First-principles data

TlAlSnTe3 (space group Cmcm); r²SCAN+rVV10; formation energy relative to the convex hull: 51 meV/atom; E_coh per atom: 3.26 eV/atom; volumetric mass density: 6.18 g/cc; ΔH_f (incl. SOC): -0.379 eV/atom